Computed values

Formula  Space group  System  Method  Result
Ba2SeS  R-3m  at 300 K  r2SCAN+rVV10  cubic forces at classical thermal displacements percent of harmonic 19; four phonon percent of heat carrying phonons scattering 9; tunnelling percent of conductivity 1
BaAg2HfSe4  I222  -  r2SCAN and r2SCAN+rVV10  static permittivity 13.0